With DFT-PBEsol, we obtain for RbBaCO3F in #187 a volume per atom of 18.7 Å3/atom.

Calculations on SiSn in P-6m2 (+1% biaxial strain in the (0001) plane) with TM yield a volume per atom of 27.0 Å3/atom.

With PBEsol+SOC, we obtain for BaZn in Pm-3m a volume per atom of 32.0 Å3/atom.

Calculations on Au2CuAl in #123 with DFT (r2SCAN) yield a volume per atom of 15.2 Å3/atom.